Calculations on ordered Sn0.125Si0.875 (P-43m) (biaxially strained by +1% in the (001) plane) with AM05 yield a softest optical mode frequency at q = 0 (negative if unstable) of 94.48 cm-1.
With WC, we obtain for intermetallic Ba2InBi (Amm2) a calculated band-gap energy of 0.00 eV.
Calculations on HfSiC2 (P3m1) (biaxially strained by -1% in the (11-20) plane) with PBE yield a (11-20) out-of-plane strain of 0.729 %.
Calculations on Al4P2BiSb (Pmm2) (uniaxial strain ∥ [010]: -1.2%) with PBE0 yield a calculated band-gap energy of 1.41 eV.